Calculated properties

SrS(100) [Fm-3m] with a K3As(0001) [P6_3/mmc] overlayer by r2SCAN+rVV10 with HSE06 band edges → valence band offset Ev(K3As) − Ev(SrS) 2.07 eV, conduction band offset Ec(K3As) − Ec(SrS) -0.62 eV
InNbO4(010) [P2/c] on SrF2(111) [Fm-3m] by r2SCAN+rVV10 → work per unit area to separate the interface into two free surfaces 0.62 J/m^2, smallest cross-interface atomic separation 2.17 Å, interface dipole 1.18 eV
Ge/Al0.625Ga0.375P0.75Sb0.25 heterostructure (substrate: Ge(110)) by HSE06+SOC → valence band offset Ev(Ge) − Ev(Al0.625Ga0.375P0.75Sb0.25) 0.800 eV, computed band gap of Ge 0.716 eV, computed band gap of Al0.625Ga0.375P0.75Sb0.25 1.579 eV
largely disordered Sc3Ru on amorphous Al2O3 by r2SCAN with HSE06 band edges (remark: a learned potential made the glass; doubtful) → p-type SBH 5.02 eV